Calculated properties

With OFR2, we obtain for Sc3TaCo4 in P4/mmm (remark: doubtful: it includes the strain energy of another functional's geometry) a ΔEf of -0.3 eV atom⁻¹.
Calculations on RuCuSr₃O₆ in C2/c with GGA-PBEsol (remark: doubtful) yield a largest on-site spin moment of 1.459 Bohr magnetons.
Calculations on Ga₅InTe₃Se₃ in Cm (-0.5% (001) biaxial strain) with rev-vdW-DF2 yield an electron band mass of 0.14 m_0.
With HSE, we obtain for GaAlSc₆O in P4/nmm a calculated band-gap energy of 0.0 eV.
With r2SCAN+rVV10, we obtain for Sc4SeSTe4 in Pm (remark: doubtful: it includes the strain energy of another functional's geometry) a ΔEf of -1.6 eV atom⁻¹.
Calculations on Pd₅Co₃ in P4/mmm with BEEF-vdW yield a net magnetic moment μ of 0.9 μ_B/atom.
With PET-OMat-S (machine-learned potential), we obtain for Pd₉Mn₂Zr in P4/mmm a lowest optical-branch frequency at the BZ center (negative for an imaginary mode) of 72.61 cm⁻¹.
Calculations on CrV₂P₆ in P6/mmm with DFT-LDA (remark: doubtful: it includes the strain energy of another functional's geometry) yield a ΔEf of 0.2 eV atom⁻¹.
Calculations on thallium lead triiodide in Pnma with PET-MAD-S 1.6 (machine-learned potential) yield an incompressibility of 16 GPa.
Calculations on Zn₄AuAgZr₂ in Amm2 with AM05 yield a DOS within ~0.2 eV of EF of 0.478 states/eV per atom.
Calculations on Ni₂CoSb₈ in P-1 with BEEF-vdW yield a calculated band-gap energy of 0.0 eV.
Calculations on Cu2Ge in P4/nmm with TM (remark: doubtful: it includes the strain energy of another functional's geometry) yield an energy per atom referenced to the Fm-3m structure of -155.3 meV atom⁻¹.
Calculations on PdFe₂Ti₃ in P4/mmm with PET-OMat-S (machine-learned potential) yield an incompressibility of 168 GPa.
With optB88-vdW, we obtain for CrCs₂Br₆ in Fm-3m a net magnetic moment μ of 0.3 μ_B/atom.
With HSE06+D3(BJ), we obtain for ordered Sb₂S₀.₅Se₀.₅Te₂ in Cm (remark: doubtful: it includes the strain energy of another functional's geometry) a ΔEf of -0.1 eV atom⁻¹.
With MACE-MPA-0 (machine-learned potential), we obtain for CrLiTl₂H₆ in P-3m1 a ΔEf of 0.1 eV atom⁻¹.
Calculations on Pd₃Au in Cmmm with GGA-PBEsol yield an average volume per atom of 15 Å^3/atom.
Calculations on ordered Cd₀.₅Zn₀.₅Se₀.₂₅Te₀.₇₅ in Fmm2 with HSE yield a ΔEf of -0.6 eV atom⁻¹.
With TM, we obtain for AlCuNiTi in P-3m1 (remark: doubtful: it includes the strain energy of another functional's geometry) a ΔEf of -0.4 eV atom⁻¹.
Calculations on In3Ga4SbAs6 in Cm (+2% biaxial strain in the (001) plane) with r²SCAN yield an average volume per atom of 27 Å^3/atom.
With DFT-LDA, we obtain for COSe in R3m (+3% (10-10) biaxial strain) (remark: doubtful) a hole conductivity effective mass (directional harmonic mean) of 1.892 m_0.
Calculations on BaCuPS4 in I-4 (+1.5% biaxial strain in the (001) plane) with HSE yield a strain perpendicular to the (001) plane of -2.810 %.
Calculations on BaO₆Br₂ in C2/c with PBE0 yield a calculated minimum direct energy gap of 6.975 eV.
Calculations on ordered Hf₀.₂Zr₀.₈SeTe in P3m1 (uniaxially strained by -1.5% along [1-100]) with rev-vdW-DF2 yield a DOS within ~0.4 eV of EF of 0.291 states/eV per atom, an E(ε) − E(0) of 1.606 meV atom⁻¹ and a uniaxial stress σ (positive in tension) of -1.234 GPa.
Calculations on CoTiGe in P-62m (P = 2.5 GPa) with GGA-PBEsol yield a DOS within ~0.2 eV of EF of 0.812 states/eV per atom, a spin polarisation in the vicinity of the Fermi level of 4.43 % and a largest on-site spin moment of 0.103 Bohr magnetons.
Calculations on CdPbS₂ in P3m1 with rSCAN yield an average volume per atom of 30 Å^3/atom.
With GGA-PBEsol, we obtain for GdAg2In in Fm-3m (+2.25% shear strain between [110] and [001]) a DOS within ~0.2 eV of EF of 0.411 states/eV per atom, an average electron speed at the Fermi level of 6.269 10⁵ m/s, a spin polarisation in the vicinity of the Fermi level of -24.31 %, a largest on-site spin moment of 7.016 Bohr magnetons, an E(ε) − E(0) of 1.436 meV atom⁻¹ and a shear stress τ of 0.976 GPa.
Calculations on Fe₂YGeP in I4mm (uniaxial strain ∥ [110]: +2.4%, transverse dimensions constant) with AM05 yield a DOS within ~0.2 eV of EF of 0.548 states/eV per atom.
With MACE-MPA-0 (machine-learned potential), we obtain for LuInGe₂O₇ in C2/m an average volume per atom of 14 Å^3/atom.
With HSE, we obtain for Au₂Ag₅ in I4/mmm a calculated band-gap energy of 0.0 eV.
With GGA-PBEsol, we obtain for Ti8Si2C3N in Cm a DOS within ~0.4 eV of EF of 0.467 states/eV per atom.
With HSE, we obtain for Mn3FeSn2F12 in C2 an average volume per atom of 15 Å^3/atom.